First-principles data

- orthorhombic CsRb3Sr2Ca2As4 (#42): r2SCAN+D3(BJ) (remark: doubtful: it includes the strain energy of another functional's geometry) alloy formation enthalpy from the P-4m2 parent compounds Rb2SrCaAs2 and Cs2SrCaAs2 1.894 meV atom⁻¹
- CsRbSrCaAs2 (Pmm2): SevenNet-l3i5 (machine-learned potential) alloy formation enthalpy from the P-4m2 parent compounds Rb2SrCaAs2 and Cs2SrCaAs2 2.189 meV atom⁻¹